Computed values

Task: estimate the DFT (LDA) result for C7H4F2Se (space group P21/m) (at 0.5 GPa).
Answer: direction-averaged hole mass m_h (harmonic mean) 6.714 m0

Task: estimate the DFT-r2SCAN result for TaZr4W5 (space group P4/mmm) (using the TaNb4W5 cell parameters).
Answer: average nearest-neighbor distance 2.783 Å and mean distance between the zirconium site and the 8 closest atoms 2.807 Å

Task: estimate the DFT-r2SCAN result for SrO (space group P63/mmc).
Answer: Hill-averaged shear modulus G_H 25.85 GPa, modulus of elasticity (Hill average) 69.59 GPa, total energy with respect to the NaCl-type structure 86.77 meV per atom, isotropic aggregate V_S 2.478 km s⁻¹ and θ_D from the mean sound velocity 303.2 K
In the lab, SrO (Fm-3m) shows a shear modulus of 60.7 GPa (240 K, Hill average of single-crystal elastic constants) and a Young's modulus of 142.3 GPa (300 K, Hill average of single-crystal elastic constants). In the lab, SrO (phase not stated) shows a transverse speed of sound of 3.584 km/s (80 K, Hill average of single-crystal elastic constants). In the lab, SrO (rock salt, Fm-3m) shows a Debye temperature of 438.5 K (296 K, from elastic constants, Hill average of single-crystal elastic constants, ultrasonic pulse).

Task: estimate the BEEF-vdW result for BaV3O8 (space group C2/m) (under biaxial strain of -1% in the (001) plane) (remark: doubtful: the average over energy may be far from the value at the Fermi level itself, and can even change the other way).
Answer: D(E) averaged from about 0.4 eV below to about 0.4 eV above E_F 0.283 states/eV per atom

Q: What does GW (G0W0 from HSE06) give for SiGe3N4O2 (space group P1) (+4.5% biaxial strain in the (001) plane)?
A: The computed VBM–CBM gap is 5.3 eV.

Q: What does DFT-r2SCAN give for orthorhombic inverse perovskite Sr3SiO (+2.25% [010]/[001] shear strain)?
A: The direction-averaged hole mass m_h (harmonic mean) is 0.236 m0, the strain energy is 1.467 meV per atom and the shear stress is 0.807 GPa.

Q: What does DFT-HSE06 give for ScPtCo2 (space group P4/mmm)?
A: The computed VBM–CBM gap is 0.0 eV.

Q: What does DFT-HSE06 give for Cd3ZnTe2Se2 (space group Pm) (P1-ordered, unlike-pair fraction 58%) (remark: doubtful: it includes the strain energy of another functional's geometry)?
A: The energy relative to the C2 ordering is 6.154 meV per atom.

Q: What does SOGGA give for InGa5P2Sb4 (space group P3m1) (under biaxial strain of -1.5% in the (0001) plane)?
A: The mean atomic volume is 26 Å³/atom.

Q: What does LAK give for InGa2BSb4 (space group R3m)?
A: The computed VBM–CBM gap is 0.0 eV.

Task: estimate the DFT-r2SCAN result for Sn4Si9C (space group Cm) (uniaxial strain ∥ [001]: +1.6%).
Answer: mean atomic volume 22 Å³/atom

Task: estimate the DFT-HSE06 result for UAs2 (space group Pnma) (remark: doubtful: it includes the strain energy of another functional's geometry).
Answer: formation energy -1.1 eV/atom
As measured, UAs2 (P4/nmm) has a formation enthalpy of -251 kJ/mol (298 K).